Simulation summary

Calculations on holes in glaserite-type K$_{3}$YV$_{2}$O$_{8}$ with r2SCAN+SOC yield a (PF/τ)_max (300 K) of 24 ×10¹⁰ W/(m K² s), a (PF/τ)_max (600 K) of 30 ×10¹⁰ W/(m K² s) and a (PF/τ)_max (900 K) of 30 ×10¹⁰ W/(m K² s).

Calculations on alpha-titanium [P6$_{3}$/mmc] (temp. 600 K) with r2SCAN yield a median heat-carrier MFP of 5.6 nm, a median velocity of the phonons responsible for heat conduction of 3.2 km s⁻¹ and a median τ$_{ph}$ (heat carriers) of 1.6 ps.

With r2SCAN, we obtain for trigonal EuSnSbO$_{6}$ [P312] (temp. 600 K) a frequency at which the normalised accumulated lattice thermal conductivity reaches 50% of 70 1/cm and a frequency at which the normalised accumulated lattice thermal conductivity reaches 90% of 227 1/cm.

With HSE06+SOC, we obtain for mobile holes (h⁺) in tetragonal copper mercury tin telluride (Cu2HgSnTe4) [I-42m] a thermopower at 900 K for a doping level of 1e+18 cm⁻³ of -76 uV/K, a thermopower at 900 K for a doping level of 1e+19 cm⁻³ of 38 uV/K, a thermopower at 900 K for a doping level of 1e+20 cm⁻³ of 190 uV/K and a thermopower at 900 K for a doping level of 1e+21 cm⁻³ of 81 uV/K.